Computed values

Ir8Cu [I4/mmm]; LDA (VWN); DOS within ~0.2 eV of EF: 1.133 states/eV per atom
(100)-oriented Zr2Co2Sn surface [Cmmm, orthorhombic], 7.7 Å film; rev-vdW-DF2; DOS within ~0.2 eV of EF: 0.797 states/eV per atom